second intermediate state on the reaction path for Si–O bond rupture by NH3 in water-solvated Si(OSiH3)3-OH (cluster model for SiO2), 3 further explicit waters, etchant at 1 mol/L, associative path; at this point: adduct by ωB97M-V/SMD//B3LYP-D4 -> Wiberg bond order (WBO) of the silicon–oxygen bond to the leaving group 0.58, intrinsic atomic orbital (IAO) charge on the Si center 1.80 e, IAO partial charge of the leaving oxygen atom -0.87 e, Wiberg bond index (WBI) for the new Si-N bond 0.43
second intermediate in the aqueous cleavage of the Si-O bond of Si(OH)-O at a bridgehead of the cage Si(OSiH2O)3SiH (a cluster model of SiO2) by acid hydrolysis with H3O⁺, 3 further explicit waters, etchant at 1 mol/L, associative path; at this point: adduct by ωB97M-V/SMD//B3LYP-D4 -> Wiberg bond order (WBO) of the silicon–oxygen bond to the leaving group 0.37, intrinsic atomic orbital (IAO) charge on the Si center 1.89 e, IAO partial charge of the leaving oxygen atom -0.84 e
the third transition state in the aqueous cleavage of the Si-O bond of SiH(OH)2-OSiH3 (a cluster model of hydrogen silsesquioxane) by HF with H3O⁺, 3 further explicit waters, etchant at 1 mol/L, its parts already together, associative path; at this point: Si-O breaks by ωB97M-V/SMD//B3LYP-D4 -> Wiberg bond order (WBO) of the silicon–oxygen bond to the leaving group 0.22, intrinsic atomic orbital (IAO) charge on the Si center 1.70 e, IAO partial charge of the leaving oxygen atom -0.88 e
TS2 (aqueous Si–O cleavage by NH2O⁻, SiF3-OSi(OH)3 cluster model of SiO2), 3 further explicit waters, etchant at 1 mol/L, associative path; at this point: Si-O forms by ωB97M-V/SMD//B3LYP-D4 -> Wiberg bond order (WBO) of the silicon–oxygen bond to the leaving group 0.66, intrinsic atomic orbital (IAO) charge on the Si center 1.98 e, IAO partial charge of the leaving oxygen atom -1.04 e, Wiberg index of the developing Si···O bond 0.06
the first transition state in the aqueous cleavage of the Si-O bond of SiF3-OB(OH)2 (a cluster model of borosilicate glass) by H3PO4, 3 further explicit waters, etchant at 1 mol/L, associative path; at this point: Si-O forms by ωB97M-V/SMD//B3LYP-D4 -> Wiberg bond order (WBO) of the silicon–oxygen bond to the leaving group 0.74, intrinsic atomic orbital (IAO) charge on the Si center 2.09 e, IAO partial charge of the leaving oxygen atom -0.87 e, Wiberg index of the developing Si···O bond 0.21
the intermediate in the aqueous cleavage of the Si-O bond of Si(OH)-O at a corner of the cage Si4O6, whose other corners bear H (a cluster model of SiO2) by HF with H3O⁺, 3 further explicit waters, etchant at 1 mol/L, its parts already together, associative path; at this point: adduct by ωB97M-V/SMD//B3LYP-D4 -> Wiberg bond order (WBO) of the silicon–oxygen bond to the leaving group 0.65, intrinsic atomic orbital (IAO) charge on the Si center 1.91 e, IAO partial charge of the leaving oxygen atom -1.01 e, Wiberg bond index (WBI) for the new Si-F bond 0.49
second transition state in the aqueous cleavage of the Si-O bond of SiF3-OSi(CH3)3 (a cluster model of a silylated oxide or low-k film) by F⁻, 3 further explicit waters, etchant at 1 mol/L, associative path; at this point: Si-O forms by ωB97M-V/SMD//B3LYP-D4 -> Wiberg bond order (WBO) of the silicon–oxygen bond to the leaving group 0.70, intrinsic atomic orbital (IAO) charge on the Si center 2.02 e, IAO partial charge of the leaving oxygen atom -1.02 e, Wiberg index of the developing Si···O bond 0.06
the intermediate in the aqueous cleavage of the Si-O bond of Si(OSiH3)(OH)2-OSiH3 (a cluster model of SiO2) by H2SO4, 3 further explicit waters, etchant at 1 mol/L, its parts already together, associative path; at this point: adduct by ωB97M-V/SMD//B3LYP-D4 -> Wiberg bond order (WBO) of the silicon–oxygen bond to the leaving group 0.38, intrinsic atomic orbital (IAO) charge on the Si center 1.87 e, IAO partial charge of the leaving oxygen atom -0.82 e
third intermediate in the aqueous cleavage of the Si-O bond of SiF3-OSi(OH)F2 (a cluster model of SiO2) by HF, 3 further explicit waters, etchant at 1 mol/L, associative path; at this point: adduct by ωB97M-V/SMD//B3LYP-D4 -> Wiberg bond order (WBO) of the silicon–oxygen bond to the leaving group 0.36, intrinsic atomic orbital (IAO) charge on the Si center 2.01 e, IAO partial charge of the leaving oxygen atom -0.87 e
the third transition state in the aqueous cleavage of the Si-O bond of Si(OSiH3)(OH)2-OSiH3 (a cluster model of SiO2) by acid hydrolysis with H3O⁺, 3 further explicit waters, etchant at 1 mol/L, associative path; at this point: Si-O breaks and H transfer by ωB97M-V/SMD//B3LYP-D4 -> Wiberg bond order (WBO) of the silicon–oxygen bond to the leaving group 0.35, intrinsic atomic orbital (IAO) charge on the Si center 1.90 e, IAO partial charge of the leaving oxygen atom -0.84 e
the intermediate in the aqueous cleavage of the Si-O bond of Si(OH)2-O in the ring Si(OH)2O(SiH2O)2 (a cluster model of strained SiO2) by F⁻, 3 further explicit waters, etchant at 1 mol/L, associative path; at this point: adduct by ωB97M-V/SMD//B3LYP-D4 -> Wiberg bond order (WBO) of the silicon–oxygen bond to the leaving group 0.65, intrinsic atomic orbital (IAO) charge on the Si center 1.89 e, IAO partial charge of the leaving oxygen atom -1.02 e, Wiberg bond index (WBI) for the new Si-F bond 0.44
fourth transition state in the aqueous cleavage of the Si-O bond of SiF3-OSi(CH3)3 (a cluster model of a silylated oxide or low-k film) by HF with H3O⁺, 3 further explicit waters, etchant at 1 mol/L, its parts already together, associative path; at this point: Si-O breaks by ωB97M-V/SMD//B3LYP-D4 -> Wiberg bond order (WBO) of the silicon–oxygen bond to the leaving group 0.04, intrinsic atomic orbital (IAO) charge on the Si center 2.07 e, IAO partial charge of the leaving oxygen atom -0.81 e
second intermediate in the aqueous cleavage of the Si-O bond of Si(OSiH3)2(OH)-OSiH3 (a cluster model of SiO2) by HF with HCl, 3 further explicit waters, etchant at 1 mol/L, its parts already together, associative path; at this point: adduct by ωB97M-V/SMD//B3LYP-D4 -> Wiberg bond order (WBO) of the silicon–oxygen bond to the leaving group 0.42, intrinsic atomic orbital (IAO) charge on the Si center 1.94 e, IAO partial charge of the leaving oxygen atom -0.85 e, Wiberg bond index (WBI) for the new Si-F bond 0.52
first intermediate in the aqueous cleavage of the Si-O bond of Si(OSi(OH)3)2F-OSi(OH)3 (a cluster model of SiO2) by HF2⁻, 3 further explicit waters, etchant at 1 mol/L, associative path; at this point: adduct by ωB97M-V/SMD//B3LYP-D4 -> Wiberg bond order (WBO) of the silicon–oxygen bond to the leaving group 0.53, intrinsic atomic orbital (IAO) charge on the Si center 1.97 e, IAO partial charge of the leaving oxygen atom -1.02 e
fifth transition state in the aqueous cleavage of the Si-O bond of SiF3-OSi(NH2)3 (a cluster model of silicon oxynitride) by HF2⁻, 3 further explicit waters, etchant at 1 mol/L, associative path; at this point: Si-F forms by ωB97M-V/SMD//B3LYP-D4 -> Wiberg bond order (WBO) of the silicon–oxygen bond to the leaving group 0.64, intrinsic atomic orbital (IAO) charge on the Si center 2.02 e, IAO partial charge of the leaving oxygen atom -1.02 e, Wiberg index of the developing Si···F bond 0.08
first intermediate in the aqueous cleavage of the Si-O bond of Si(C2H5)(OH)2-OSiH3 (a cluster model of a low-k film or a silane's monolayer) by HF, 3 further explicit waters, etchant at 1 mol/L, associative path; at this point: adduct by ωB97M-V/SMD//B3LYP-D4 -> Wiberg bond order (WBO) of the silicon–oxygen bond to the leaving group 0.49, intrinsic atomic orbital (IAO) charge on the Si center 1.80 e, IAO partial charge of the leaving oxygen atom -0.99 e, Wiberg bond index (WBI) for the new Si-F bond 0.45
the second transition state in the aqueous cleavage of the Si-O bond of Si(OSiH3)3-OH (a cluster model of SiO2) by HF with H3PO4, 3 further explicit waters, etchant at 1 mol/L, its parts already together, associative path; at this point: H transfer by ωB97M-V/SMD//B3LYP-D4 -> Wiberg bond order (WBO) of the silicon–oxygen bond to the leaving group 0.65, intrinsic atomic orbital (IAO) charge on the Si center 1.90 e, IAO partial charge of the leaving oxygen atom -0.83 e
Si(OSiH3)3-OH cluster model of SiO2 at the first transition state of silicon–oxygen bond scission by H2F3⁻ in water, 3 further explicit waters, etchant at 1 mol/L, associative path; at this point: Si-F forms and H transfer by ωB97M-V/SMD//B3LYP-D4 -> Wiberg bond order (WBO) of the silicon–oxygen bond to the leaving group 0.57, intrinsic atomic orbital (IAO) charge on the Si center 1.91 e, IAO partial charge of the leaving oxygen atom -0.79 e, Wiberg index of the developing Si···F bond 0.20
the first transition state in the aqueous cleavage of the Si-O bond of SiH(OH)2-OSiH3 (a cluster model of hydrogen silsesquioxane) by water (helped by H3PO4), 3 further explicit waters, etchant at 1 mol/L, associative path; at this point: Si-O forms by ωB97M-V/SMD//B3LYP-D4 -> Wiberg bond order (WBO) of the silicon–oxygen bond to the leaving group 0.67, intrinsic atomic orbital (IAO) charge on the Si center 1.66 e, IAO partial charge of the leaving oxygen atom -1.03 e, Wiberg index of the developing Si···O bond 0.19
second transition state in the aqueous cleavage of the Si-O bond of Si(OH)3-OTi(OH)3 (a cluster model of a silicate of Ti) by HF with H3O⁺, 3 further explicit waters, etchant at 1 mol/L, its parts already together, associative path; at this point: H transfer by ωB97M-V/SMD//B3LYP-D4 -> Wiberg bond order (WBO) of the silicon–oxygen bond to the leaving group 0.58, intrinsic atomic orbital (IAO) charge on the Si center 1.93 e, IAO partial charge of the leaving oxygen atom -0.82 e
reaction intermediate for Si–O bond cleavage by OH⁻ in the SiO2 cluster model Si(OH)3-OSiH3 in aqueous solution, no further explicit waters, etchant at 1 mol/L, associative path; at this point: adduct by ωB97M-V/SMD//B3LYP-D4 -> Wiberg bond order (WBO) of the silicon–oxygen bond to the leaving group 0.52, intrinsic atomic orbital (IAO) charge on the Si center 1.86 e, IAO partial charge of the leaving oxygen atom -1.05 e
intermediate in the aqueous cleavage of the Si-O bond of Si(OH)3-OGa(OH)2(H2O) (a cluster model of a silicate of Ga) by OH⁻, 3 further explicit waters, etchant at 1 mol/L, associative path; at this point: adduct by ωB97M-V/SMD//B3LYP-D4 -> Wiberg bond order (WBO) of the silicon–oxygen bond to the leaving group 0.44, intrinsic atomic orbital (IAO) charge on the Si center 1.88 e, IAO partial charge of the leaving oxygen atom -0.84 e
third transition state in the aqueous cleavage of the Si-O bond of SiF2-O in the ring SiF2O(SiH2O)3 (a cluster model of SiO2) by water, 3 further explicit waters, in pure water, associative path; at this point: Si-O breaks and H transfer by ωB97M-V/SMD//B3LYP-D4 -> Wiberg bond order (WBO) of the silicon–oxygen bond to the leaving group 0.38, intrinsic atomic orbital (IAO) charge on the Si center 1.96 e, IAO partial charge of the leaving oxygen atom -0.90 e
first intermediate in the aqueous cleavage of the Si-O bond of SiF3-OSiH3 (a cluster model of SiO2) by water (helped by ethylenediamine), 3 further explicit waters, etchant at 1 mol/L, associative path; at this point: adduct by ωB97M-V/SMD//B3LYP-D4 -> Wiberg bond order (WBO) of the silicon–oxygen bond to the leaving group 0.69, intrinsic atomic orbital (IAO) charge on the Si center 1.97 e, IAO partial charge of the leaving oxygen atom -1.03 e